We ran HSE on Pb_Al (11-fold site) in Pt2Al3 [P-3m1] (1 in 27) and found that its D(E) averaged from about 0.4 eV below to about 0.4 eV above EF is 0.158 states/eV per atom.
When a film with its surfaces parallel to the (110) planes of Pd2Au8Ag (about 8 Å thick (on the ordered crystal's own axes), with Hg for the outermost Au) is calculated with vdW-DF-cx (remark: doubtful), the D(E) averaged from about 0.2 eV below to about 0.2 eV above EF is 0.308 states/eV per atom.
When Ag substituting for Cu in LaCu2Al3 [P6/mmm] (1 in 18) is calculated with r²SCAN, the a-axis lattice constant is 5.466 angstrom, the c lattice constant is 4.113 angstrom, the mean dopant-site bond length (CN = 6) is 2.665 angstrom and the relative change in volume per atom is 0.729 %.
We ran GGA-PBEsol on Ag_Ni (8-fold site) in Ni3Sb2As2 [P21/c] (1 in 12) and found that its D(E) averaged from about 0.4 eV below to about 0.4 eV above EF is 0.516 states/eV per atom.
When Pb_Al (next to 6 Al, 3 Co, 4 Ir and 1 Pt) in Ir2Co2PtAl5 [P-1] (1 in 15) is calculated with r²SCAN, the substitutional energy is 4.22 eV.
When Sb3GaSe6 [Cmc21] is calculated with HSE06+D3(BJ), the calculated largest energy gap near the Fermi level is 0.932 eV and the calculated occupied-unoccupied gap is 0.932 eV.
We ran PET-OMat-S (machine-learned potential) on ordered Ba1.5Sr0.5NiO4 [Amm2] and found that its shear sound speed (polycrystalline) is 2.632 km s⁻¹ and its Debye temperature from elastic constants is 354.3 K.
We ran HSE on Sb_As in RuAsTe [P-1] (1 in 12) and found that its calculated largest energy gap near the Fermi level is 1.671 eV and its calculated occupied-unoccupied gap is 1.671 eV.
When a RhNbO4(010) slab [P2/c] (17.1 Å film) is calculated with GGA-PBEsol, the calculated minimum direct band gap is 0.685 eV.
When the (110) surface of Ca3Au4Ge2 [C2/m] (8.2 Å film) is calculated with r²SCAN, the ⟨dNN⟩ is 2.708 angstrom, the vertical distance between the film's topmost and bottommost nuclei is 7.161 angstrom and the shortest interatomic distance is 2.530 angstrom.
We ran HSE on Zn_Pt in PtPdNi2Ge4 [Pm] (1 in 4) and found that its D(E) averaged from about 0.4 eV below to about 0.4 eV above EF is 0.243 states/eV per atom.
We ran GGA-PBEsol on v_Zr^0 in Zr4IrGa [I422] (24-atom cell) and found that its D(E) averaged from about 0.4 eV below to about 0.4 eV above EF is 1.082 states/eV per atom.
We ran HSE on the (0001) surface of Pt3Ag2 [P-3m1] (11.8 Å film) (remark: doubtful: it includes the strain energy of another functional's geometry) and found that its specific surface energy is 0.98 J/m².
When a scheelite-type praseodymium orthoarsenate(001) slab (5.7 Å film) is calculated with PBEsol+SOC, the electron work function is 4.80 eV.
We ran r²SCAN on an YAgOSe(11-20) slab [R-3m] (3.9 Å film) and found that its ionization energy is 5.41 eV.
We ran HISS on NiBiF5 [C2/c] (remark: not the ground state) and found that its calculated largest energy gap near the Fermi level is 6.063 eV, its calculated occupied-unoccupied gap is 6.063 eV and its max. atomic spin moment ms is 1.814 Bohr magnetons.